Calculated properties

[PBEsol] GaHfCo2 (space group P4/mmm) (remark: doubtful: the cell and its end members may not have kept one structure): energy of mixing from CoGa and CoHf in the Pm-3m structure = -58.27 meV/atom